Computed values

a-InGaZnO (In:Ga:Zn = 5:1:3), O atom (bonded to 4 In; 2.97 Å from the defect) at interstitial H (charge +1; as a hydroxyl; nearest metals Zn at 2.6 Å, In at 2.6 Å, In at 2.7 Å, In at 2.7 Å and In at 2.8 Å) | r2SCAN (remark: such values missed their lab check; a learned potential made the glass) | ¹⁷O NMR quadrupolar coupling parameter C_Q: 1.74 MHz | asymmetry parameter η of the electric field gradient tensor: 0.18
zincite (zinc(II) oxide), C-for-O substitution, net magnetization 2 μB (q = 0), 1 μB (q = -1) | HISS + one-dimensional multiphonon theory with HSE06 coupling (remark: the carrier changes its orbital on the way; such values missed their lab check badly, and real capture can be far faster) | direct NMP electron capture cross section, 300 K, charge state 0: 3.4e-17 cm²
ordered In0.25Al0.75As (P-43m, No. 215), Cr-for-In substitution, atomically ordered alloy | HSE06 (remark: a charge may not be stable; this method missed its lab check) | lower limit of the stable charge states: -2 e
gallium(III) phosphide (GaP) (F-43m, No. 216), P-site O impurity at the Lomer edge dislocation with Ga core, Burgers vector 1/2⟨110⟩, line along ⟨110⟩, glide plane (001), core structure: 5/7 ring, one defect per 15.4 Å of line | r2SCAN (remark: not checked against measurements; the crystal between the cell's cores is strongly sheared) | +1/0 charge-state transition energy in the bulk crystal, away from the dislocation, referenced to the bulk valence band edge: 1.05 eV | 0/-1 charge-state transition energy in the bulk crystal, away from the dislocation, referenced to the bulk valence band edge: 1.20 eV